Computed values

At the PBEsol level, Ba4TeSeH4 (Cmmm) (remark: doubtful) shows a hole eff. mass (directional harmonic avg.) of 1.760 m0.

At the PBEsol level, SrMgAsBr (P4/nmm) shows a hole eff. mass (directional harmonic avg.) of 1.062 m0, a polycrystalline shear modulus in the Voigt-Reuss-Hill approximation of 15.82 GPa, an E_Hill of 41.39 GPa, a stiffness matrix element C11 of 65.10 GPa and a stiffness matrix element C12 of 28.20 GPa.

According to TASK, ordered W0.5Mo0.5S0.5Se1.5 (Pmn21) has a hole eff. mass (directional harmonic avg.) of 0.843 m0.

At the TPSS level, BeAg2SnS4 (I-42m) shows a hole eff. mass (directional harmonic avg.) of 0.328 m0.

At the r2SCAN+D4 level, CaCdOS (P63mc) shows a hole eff. mass (directional harmonic avg.) of 0.570 m0.

At the mBJ level, Ag2TlPO4 (I-42m) shows a hole eff. mass (directional harmonic avg.) of 1.868 m0.

According to PBEsol, ordered Sn0.4Ge0.6S0.4Te0.6 (Cm) has a hole eff. mass (directional harmonic avg.) of 0.066 m0, a polycrystalline shear modulus in the Voigt-Reuss-Hill approximation of 23.32 GPa, an E_Hill of 59.25 GPa, a ν_VRH of 0.271 and an aggregate compressional wave velocity V_P of 3.536 km s⁻¹.

According to TASK, AlPS4 (I-4) (remark: doubtful) has a hole eff. mass (directional harmonic avg.) of 1.106 m0.

According to r²SCAN, ordered CuIn0.5Al0.5S2 (I-42m) has a hole eff. mass (directional harmonic avg.) of 0.529 m0.

According to r2SCAN+D3(BJ), Ba2GaTaO6 (Fm-3m) (remark: doubtful) has a hole eff. mass (directional harmonic avg.) of 1.304 m0.

According to r²SCAN, CsRb2Au3Bi2 (R-3m) has a hole eff. mass (directional harmonic avg.) of 0.395 m0.

According to LDA, PbCd5Te3S3 (P1) has a hole eff. mass (directional harmonic avg.) of 0.790 m0.

At the r²SCAN level, SrMg2BiSb (Cmcm) (remark: doubtful) shows a hole eff. mass (directional harmonic avg.) of 0.313 m0.

According to PBEsol+D3(BJ), BeCd4SeTe4 (R3m) has a hole eff. mass (directional harmonic avg.) of 0.185 m0.

According to PBEsol, SiCO2Cl (C2/m) (remark: doubtful) has a hole eff. mass (directional harmonic avg.) of 2.373 m0.

At the PBEsol level, ordered YTa0.5Nb0.5O4 (C2) shows a hole eff. mass (directional harmonic avg.) of 1.801 m0, a polycrystalline shear modulus in the Voigt-Reuss-Hill approximation of 73.85 GPa, an E_Hill of 192.1 GPa, a Γ-point frequency of the computational cell's topmost phonon branch of 804.3 cm^-1, an E_mix (ref. YTaO4 and YNbO4, both C2/c) of 0.087 meV/atom and a ν_VRH of 0.300.

At the LDA level, Sn2SSe3 (P-1) (remark: doubtful) shows a hole eff. mass (directional harmonic avg.) of 1.110 m0.

According to TASK, Mg4BiPN6 (Cm) (remark: doubtful) has a hole eff. mass (directional harmonic avg.) of 1.698 m0.

According to r²SCAN, NaGaPH (P3m1) (remark: doubtful) has a hole eff. mass (directional harmonic avg.) of 0.282 m0.

According to LDA+SOC, Li4RaSb2 (R-3m) (remark: doubtful: the gap is so narrow that the bands may be inverted) has a hole eff. mass (directional harmonic avg.) of 0.270 m0.

According to r²SCAN, ordered Mg0.2Cd0.8Se (I-4) has a hole eff. mass (directional harmonic avg.) of 0.315 m0.

According to r2SCAN+D3(BJ), Al3NP2 (Imm2) has a hole eff. mass (directional harmonic avg.) of 0.496 m0.

According to LDA, KMgSbCl6 (P312) (remark: doubtful) has a hole eff. mass (directional harmonic avg.) of 4.524 m0.

At the r2SCAN+SOC level, Na2InPS4 (I-42m) shows a hole eff. mass (directional harmonic avg.) of 1.185 m0.